C15 YIr2 (space group Fd-3m) | GGA-PBEsol | net spin moment: 0.00 μB per atom
HfCuGe (space group P-62m), (10-11) surface, sites: 2 | RPA, on RPBE's structures | RPA adsorption energy of CO: -2.02 eV
chalcopyrite MgSiAs₂ (space group I4̄2d), (110)-oriented surface | the study of adsorption in HSE06 (starting from r2SCAN's structures) | hybrid-DFT (HSE06) adsorption energy for *H: 0.01 eV
columbite-type ZrTi₂O₆ | r²SCAN | ρ: 4.95 g/cc | energy relative to competing phases: 0 meV per atom | crystal binding energy relative to isolated atoms: 7.03 eV per atom [experimental value: density = 4.77 g/cm³ (srilankite)]